Q: What does LAK on r2SCAN geometries give for CdTe:Br (F-43m, N_Br = 4.5×10²⁰ cm⁻³, 3.12% of Te sites) (neutral dopants in a periodic supercell, lattice constants fixed at the undoped r2SCAN+rVV10 values, without SOC) (remark: not checked against measurements; the Fermi level is uncertain; the sampled k-points may miss some valleys)?
A: The EF − EC is 0.926 eV.

Q: What does LAK on r2SCAN geometries give for anatase TiO2 (I41/amd) containing 1.8×10²¹ cm⁻³ substitutional F on O sites (3.12% site fraction) (periodically repeated neutral dopants, lattice constants fixed at the undoped r2SCAN values, no SOC) (remark: not checked against measurements)?
A: The εF − εc for rigid undoped-host bands at matched electron concentration is 0.437 eV and the density of states at the Fermi energy for a rigid-band model of the pristine host with equal electron density is 8.8e+21 per eV per cm³.

Q: What does r²SCAN give for MgZnO2 in space group Pmc2₁ doped to 1.3×10²¹ cm⁻³ with Zr on the Mg sublattice (6.25% of sites) (atomically ordered alloy, neutral dopants on a regular lattice, r2SCAN cell of the dopant-free crystal, SOC off) (remark: not checked against measurements)?
A: The εF − εc for rigid undoped-host bands at matched electron concentration is 1.563 eV and the density of states at the Fermi energy for a rigid-band model of the pristine host with equal electron density is 3.4e+21 per eV per cm³.

Task: estimate the HSE06 on r2SCAN geometries result for CdTe:Cl (F-43m, N_Cl = 9.0×10²⁰ cm⁻³, 6.25% of Te sites) (neutral dopants in a periodic supercell, lattice constants fixed at the undoped r2SCAN+rVV10 values, without SOC) (remark: not checked against measurements).
Answer: εF − εc for rigid undoped-host bands at matched electron concentration 1.191 eV and density of states at the Fermi energy for a rigid-band model of the pristine host with equal electron density 4.8e+21 per eV per cm³